First-principles data

| Compound | Space group | Functional | Length of lattice vector a [Å] | Lattice constant b [Å] | c-axis lattice parameter [Å] | ρ [g/cm3] | Average nearest-neighbour interatomic distance [Å] | Shortest interatomic distance d_min [Å] |
|---|---|---|---|---|---|---|---|---|
| In2STe2 | Imm2 | HSE06 | 4.396 | 12.75 | 6.137 | 4.992 | 2.575 | 2.414 |